Computed values

compound, symmetry, system, theory, remark, result
Ta, "Im-3m, #229", "V_Ta at an edge dislocation with Burgers vector 1/2⟨111⟩, 1/2⟨111⟩(110) slip system, dislocation line along ⟨112⟩, one defect every 8.0 Å along the dislocation", RPBE on PBEsol geometries, the same calculation in r2SCAN missed its lab check, "segregation energy to the dislocation, sign chosen so that positive means attraction 1.80 eV"
TiN(001)/a-SiO2/TiN(001) MIM structure with 1.7 added oxygen atoms per nm², -, added O atom (bonded to 5 Ti at 2.12 to 2.29 Å; in the electrode's outer plane) at O on N's site (in the electrode's outer plane) in a stack, PBEsol ΔSCF on r2SCAN geometries, atoms' shifts narrowly missed their lab check; one small model of the interface; the oxide's binding energies are probably too high, "O 1s BE (vs. E_F, calibrated to one measured line) 530.78 eV"